Calculated properties

According to PBEsol, Rb2N2O3Se2S [Pm] (+1.6% biaxial strain in the (001) plane, other dimensions held) (remark: doubtful) has a conduction-band effective mass of 1.29 m₀.

According to r2SCAN, Y₂Rb₂S₃O [Pm, no. 6] (remark: doubtful) has a conduction-band effective mass of 0.61 m₀.

According to PBEsol, Sr4ZrTi3O12 [Pmmm] (+1% biaxial strain in the (010) plane, other dimensions held) has a conduction-band effective mass of 0.60 m₀.

At the r²SCAN+rVV10 level, NiMgO₂ [C2/m, no. 12] (remark: not the ground state) shows a conduction-band effective mass of 1.43 m₀.